At the GGA-PBEsol level, an interstitial Fe atom in zinc-blende boron nitride (charge +2) (remark: from a small supercell, whose images affect the defect strongly) shows a distance from Fe to B (the 4 nearest B) of 1.81 Å, a distance from Fe to N (the 3 nearest N) of 1.88 Å and a distance from Fe to N (the 4th to 6th nearest N) of 1.92 Å.